Computed values

ordered Nb0.5Ta1.5Ru (space group Amm2) / r2SCAN (remark: doubtful: the cell and its end members may not have kept one structure) / mixing energy relative to NbTa5 and NbRu5 in the Cmmm structure -296.8 meV/atom
NbTa2Ru3 (space group Cmmm) / LDA (remark: doubtful: it includes the strain energy of another functional's geometry) / mixing energy relative to NbTa5 and NbRu5 in the Cmmm structure -142.4 meV/atom